* SrY2H8 [P4/mmm, #123]: PBEsol formation energy from the elements -0.42 eV/atom
* V4MoWMnFe [Pmm2, #25], SL with (m, n) = (1, 1): SevenNet-0 (machine-learned potential) θD^el 205.8 K
* Sc2HfTl [P4/mmm, #123]: RPA@r²SCAN formation energy from the elements -0.15 eV/atom
* MoTe2F [R-3m]: LDA (remark: doubtful: the cell's symmetry or starting geometry may have kept it from a lower structure) N(E) within ~0.4 eV of EF 0.553 states/eV per atom
* Co2HfSiGe [I4mm], 1 + 1 superlattice: LAK (remark: doubtful: it includes the strain energy of another functional's geometry) formation energy from the elements -0.35 eV/atom
* Sr2Ag4ZnGe3 [P-4m2, #115]: PBEsol N(E) within ~0.4 eV of EF 0.438 states/eV per atom
* tetragonal BaTiO3 [P4mm, #99]: DD-PBE0 median optical transition energy E_med 8.522 eV
* La2FeIrPd2Sb4 [P4mm, #99], SL with (m, n) = (1, 1): mTASK N(E) within ~0.4 eV of EF 0.517 states/eV per atom